Within HISS, MgY₂Cu₂ (No. 127) is found to have a density of states within about 0.4 eV of the Fermi level of 0.722 states/eV per atom.
V₄AgAuS₈ (No. 8) was studied in DFT (PBEsol), where its density of states within about 0.4 eV of the Fermi level equals 0.584 states/eV per atom and its energy of mixing from V2AuS4 and V2AgS4 in the Imm2 structure equals -1.901 meV/atom.
Within DFT-LDA, Sc₃Pd₂(100) (No. 127) (film thickness 7.3 Å) is found to have a density of states within about 0.2 eV of the Fermi level of 1.282 states/eV per atom.
Within rVV10, a sheet of ZnTe (R-3m) (1 layer) is found to have a cleavage energy of 0.3 J/m².
A freestanding sheet of ZrSHBr was studied in HLE17 (remark: doubtful), where its electron affinity equals 6.1 eV.
Within HSE03, the (110) surface of AgInBi (F-43m) (9.6 Å film) (remark: doubtful: it includes the strain energy of another functional's geometry) is found to have a surface energy of 0.4 J/m².
Within r2SCAN meta-GGA, Hf₁₀MoGe₅ (No. 38) (dopants far apart) is found to have a density of states within about 0.4 eV of the Fermi level of 0.625 states/eV per atom.
Within MACE-MPA-0 (machine-learned potential), Ca₂ZrSnP₂N₂ (No. 10) (remark: doubtful: the cell and its end members may not have kept one structure) is found to have an energy of mixing from Ca2ZrSnN4 and Ca2ZrSnP4 in the P2/m structure of 286.6 meV/atom.
Within r2SCAN+D3(BJ), the N_O defect in BaP₂O₄H₄ (No. 68) (1 out of 16) is found to have a net spin moment of the cell of 1 μB and a largest spin moment on one atom of 0.552 μB.
A neutral Sb vacancy in KSb4F13 (I-4) (36-atom cell, from the pure elements) was studied in DFT (PBEsol), where its defect formation energy equals 4.5 eV.
Cs₂KMoF₆ (No. 225) was studied in PBEsol+DMFT, where its largest lasting moment of a d shell in the paramagnet equals 2.860 μB and its largest instantaneous moment of a d shell equals 2.953 μB.
Within mBEEF, 6H-BaRuO₃ (remark: doubtful: it includes the strain energy of another functional's geometry) is found to have an energy of formation of -2.0 eV per atom.
Within TASK, the neutral V_F defect (site 3 of 4) in InNH₅OF₄ (No. 2) (24 atoms per supercell) is found to have a calculated widest gap near the Fermi level of 5.393 eV and a calculated gap between filled and empty levels of 0.000 eV.
Mg₆S₅Se(010) (No. 12) (film thickness 11.1 Å) was studied in DFT-LDA, where its electron affinity equals 3.9 eV.
Within CAM-B3LYP, Cs substituting for Ba (site 1 of 2) in KBa2TlI6 (R3) (1 in 8) is found to have a calculated widest gap near the Fermi level of 4.091 eV, a calculated gap between filled and empty levels of 3.026 eV, a net spin moment of the cell of 1 μB and a largest spin moment on one atom of 0.264 μB.
The (100) surface of CoIn5 (I4/mcm) (6.9 Å film) was studied in WC, where its work function equals 3.9 eV.
Within HSE06 hybrid DFT, Sc₃Ni₂Ga(110) (No. 123) (film thickness 9.0 Å) is found to have a work function of 3.5 eV.
Within r2SCAN+D4, the Bi_S defect (next to 3 Ga) in ordered Ga₀.₈₇₅Al₀.₁₂₅Se₀.₇₅S₀.₂₅ (No. 156) (1 out of 6) is found to have a substitution energy of 2.6 eV.
Within HSEsol, RbHgBiBr₆(112̄0) (No. 149) (film thickness 14.6 Å) is found to have an electron affinity of 3.8 eV.
The Sn_In defect in La₃RhPt₂In₃ (No. 157) (1 out of 9) was studied in SevenNet-0 (machine-learned potential), where its substitution energy equals -0.5 eV.
Within r2SCAN0, the neutral Oᵢ defect in RbBiF₆ (No. 148) (24 atoms per supercell) is found to have a calculated widest gap near the Fermi level of 4.985 eV and a calculated gap between filled and empty levels of 4.985 eV.
Within rMS-RPBEl, CaV₂Ga₄ (No. 139) is found to have a density of states within about 0.2 eV of the Fermi level of 0.633 states/eV per atom.
WMo2Cr (F-43m) was studied in DFT-LDA (remark: doubtful), where its net moment equals 0.0 μB per atom.
Within DFT (PBEsol), the neutral Thᵢ defect in Ba₂ThCu₂Se₅ (No. 12) (supercell size: 30 atoms, reference: pure elements) is found to have a defect formation energy of 3.3 eV.